TaCr$_{2}$Mn (F$\bar{4}$3m, #216); AM05; lowest optical phonon at the zone centre (negative if imaginary): 225.7 cm⁻¹
TaRh$_{3}$ (P6$_{3}$/mmc, #194); DFT-HSE06; lowest optical phonon at the zone centre (negative if imaginary): 105.7 cm⁻¹
CdAgCl3 (P-31m), on the lattice of MgAgCl3; DFT-PBEsol; lowest optical phonon at the zone centre (negative if imaginary): 25.98 cm⁻¹; mean electronic relative permittivity: 4.160; long-wavelength refractive index (mean over directions): 2.039; birefringence (extraordinary less ordinary index): -0.109
TiNb2Pt (Ama2); PET-OMAD-S (machine-learned potential); lowest optical phonon at the zone centre (negative if imaginary): 100.3 cm⁻¹
ordered In$_{0.4}$Al$_{0.6}$As$_{0.4}$Sb$_{0.6}$ (R3m, #160), -1.5% (0001) biaxial strain; SevenNet-0 (machine-learned potential); lowest optical phonon at the zone centre (negative if imaginary): 29.92 cm⁻¹
Zn$_{2}$InNO$_{2}$ (Cmc2$_{1}$, #36); MACE-MPA-0 (machine-learned potential); lowest optical phonon at the zone centre (negative if imaginary): 81.00 cm⁻¹
Mg$_{2}$PbSiP$_{4}$ (I$\bar{4}$, #82); DFT-HSE06; lowest optical phonon at the zone centre (negative if imaginary): 92.55 cm⁻¹
ordered Rb$_{0.5}$Li$_{2.5}$H$_{2}$At (C222, #21); DFT-r2SCAN; lowest optical phonon at the zone centre (negative if imaginary): -272.1 cm⁻¹; mean electronic relative permittivity: 3.970; long-wavelength refractive index (mean over directions): 1.993